DFT results

When ZrBeLi6F12 (I4_1/amd) is calculated with r2SCAN shifted to the HSE06 gap, the refractive index n (λ → ∞) is 1.43, the ε∞ is 2.05, the n(589 nm) is 1.44, the long-wavelength refractive-index anisotropy is 0.007, the birefringence Δn at 589 nm is 0.007 and the constringence is 100.